Computed values

formula & space group & theory & remark & result \\
\hline
Rh4Sr2SbAs3 & No. 115 & DFT-r2SCAN & - & total spin moment M_spin with spin–orbit coupling (SOC) 0.60 μB per formula unit \\
Na4Tl3CoO8 & R-3m & DFT-r2SCAN & - & energy separation between the two highest valence bands 0.00 eV \\
Y3ScS6 & P21/m & DFT-r2SCAN & - & effective mass of electrons 0.90 m0 \\
VInCaCl6 & No. 149 & r²SCAN+U+rVV10 & - & conduction-band density-of-states effective mass 9.6 m0; 300 K effective density of conduction-band states NC 7.5e+20 cm⁻³; energy of the next same-spin conduction band above the lowest conduction band 1.22 eV; spin splitting between the conduction band edges 1.20 eV; valence-band hole effective mass 1.1 m0; valence band DOS mass 1.5 m0 \\
C10H8Cl4N2Re & Pc & r²SCAN+rVV10 & - & magnetization M 0.00 μ_B/atom \\
Sn3Na4F10 & No. 15 & DFT-r2SCAN & - & ΔEf -2.70 eV atom⁻¹ \\
Ta4Nb3W & P4/mmm & DFT-r2SCAN & metallic, and in good metals electrons carry most of the heat & electronic part of the thermal conductivity at room temperature derived from the electrical resistivity via the W–F law 43 W/mK; Pugh's ratio B/G 3.85; speed of longitudinal sound waves 4.43 km s⁻¹; transverse elastic wave velocity vt 1.94 km s⁻¹; average speed of sound 2.19 km s⁻¹; Debye temperature TD 251 K; minimum lattice thermal conductivity 0.68 W/mK \\
ordered Rb0.5Na0.5SH & No. 87 & r²SCAN shifted to the HSE06 gap & - & n∞ 1.76; high-frequency dielectric constant 3.08; refractive index at 589 nm 1.80; zero-frequency electronic birefringence Δn(0) 0.046; birefringence Δn at 589 nm 0.049; Abbe coefficient 26 \\
Ni2FeTi3P6O24 & No. 146 & r²SCAN+U & - & normalized volume derivative of the magnetic moment, (V/M)(dM/dV) 0.05; incompressibility K 138 GPa \\
AlNi12Ge3 & No. 123 & DFT-r2SCAN & - & mean atomic volume 11.0 Å³ per atom \\
Sc8C3NSe3 & No. 166 & DFT-r2SCAN & - & dip position in the reflection spectrum 410 nm; R at the reflectance dip 31 % \\
AgBaLiGeS4 & No. 82 & r²SCAN shifted to the HSE06 gap & - & calculated excess of the optical onset over the energy gap 1.08 eV; direct-transition absorption onset at α = 10 × 10⁴ cm⁻¹ 3.76 eV; direct optical absorption coefficient α at λ = 589 nm 0.00 per μm; photovoltaic efficiency limit of a 0.5 μm film from direct optical transitions 1.2 % \\
PdCsSe & No. 12 & r²SCAN+rVV10 & - & dip position in the reflection spectrum 500 nm; R at the reflectance dip 13 % \\
BaTe3O8 & No. 15 & DFT-r2SCAN & - & bulk modulus B0 39 GPa \\
Pt8Y2P & No. 38 & DFT-r2SCAN & - & Vzz(Y) 4.14 ×10²¹ V/m²; EFG asymmetry (Y) 0.05; Vzz(P) 4.33 ×10²¹ V/m²; EFG asymmetry (P) 0.46 \\
ordered Mg0.25Zn0.75Te & No. 121 & r²SCAN+rVV10 & - & number of electrons in occupied 3d states per Zn atom 10; occupied Zn 3d band centre relative to the VBM -6.71 eV; number of electrons in occupied 5s states per Te atom 1.9; occupied Te 5s band centre relative to the VBM -10.87 eV; number of electrons in occupied 5p states per Te atom 5.1; occupied Te 5p band centre relative to the VBM -2.17 eV \\
In5KI6 & No. 12 & r²SCAN+rVV10 & - & E_above_hull 56 meV per atom; cohesive energy 2.57 eV atom⁻¹; D_calc 4.61 g/cc; SOC-corrected formation energy -0.644 eV atom⁻¹ \\
Pd5IrZr6 & No. 71 & DFT-r2SCAN & - & mean atomic volume 18.5 Å³ per atom \\
AgMgP2O7 & C2 & DFT-r2SCAN & - & magnetization M 0.00 μ_B/atom \\
AuPd4Mg2Sb & No. 166 & DFT-r2SCAN & - & D(EF) 0.35 per eV per atom \\
V2S3 & P21/c & DFT-r2SCAN & - & bulk modulus B0 70 GPa \\
PdIrZr6 & No. 139 & DFT-r2SCAN & - & ρλ figure of merit along the worst transport axis 16.9 ×10⁻¹⁶ Ω m² \\
YAgCsBr5 & No. 15 & r²SCAN+SOC & - & valence-band spin-splitting energy 0.00 meV; coefficient α of the SOC-induced valence-band spin splitting 0.00 eV Å; energy separation of the spin-split conduction bands 0.00 meV; CB spin-splitting coefficient α 0.00 eV Å \\
Ni2Fe3VP6O24 & No. 146 & r²SCAN+U & - & average QTAIM atomic volume of Ni 10.2 Å3; average QTAIM atomic volume of Fe 7.4 Å3; average QTAIM atomic volume of V 6.3 Å3; average QTAIM atomic volume of P 2.8 Å3; average QTAIM atomic volume of O 14.8 Å3 \\
Ba3Pd2Cu2 & C2/m & DFT-r2SCAN & - & shortest Cu–Cu bond length 2.51 Å; nearest-neighbour Pd–Cu distance 2.59 Å; nearest-neighbour Ba–Cu distance 3.21 Å \\
CaBi3O7 & Pnma & DFT-r2SCAN & - & average QTAIM atomic volume of Ca 12.0 Å3; average QTAIM atomic volume of Bi 17.1 Å3; average QTAIM atomic volume of O 15.3 Å3 \\
Au2TiMg & No. 225 & DFT-r2SCAN & - & average QTAIM atomic volume of Mg 5.5 Å3; average QTAIM atomic volume of Ti 10.6 Å3; average QTAIM atomic volume of Au 26.2 Å3 \\
HgRa2O2I2 & No. 12 & r²SCAN+rVV10 & - & calculated electronic band gap 3.51 eV \\
brannerite V2CdO6 & - & DFT-r2SCAN & - & number of electrons in occupied 4d states per Cd atom 9.9; occupied Cd 4d band centre relative to the VBM -6.29 eV; number of electrons in occupied 3d states per V atom 2.9; occupied V 3d band centre relative to the VBM -3.42 eV; number of electrons in occupied 2p states per O atom 4.8; occupied O 2p band centre relative to the VBM -2.51 eV \\
C14H20MnN2O10 & No. 2 & r²SCAN+rVV10 & - & Pugh's ratio B/G 2.27; speed of longitudinal sound waves 4.41 km s⁻¹; transverse elastic wave velocity vt 2.32 km s⁻¹; average speed of sound 2.59 km s⁻¹; Debye temperature TD 376 K; minimum lattice thermal conductivity 1.2 W/mK \\
Sn6Ga2Ba & No. 123 & DFT-r2SCAN & - & interband imaginary permittivity ε″ at 0.5 eV 123; interband imaginary permittivity ε″ at 0.75 eV 107; interband imaginary permittivity ε″ at 1 eV 66; interband imaginary permittivity ε″ at 1.25 eV 57; interband imaginary permittivity ε″ at 1.5 eV 48; interband imaginary permittivity ε″ at 2 eV 37 \\
Zn7Al & P-6m2 & DFT-r2SCAN & - & shortest Zn–Zn bond length 2.61 Å; nearest-neighbour Zn–Al distance 2.62 Å \\